Calculated properties

crystal	space group	theory	N(E) within ~0.4 eV of E$_F$ [states/eV per atom]	spin polarization ratio near the Fermi energy [%]	maximum atom-resolved spin moment [μB]
CaCu5-type lanthanum pentanickel	P6/mmm	SCAN	0.799	-49.54	0.444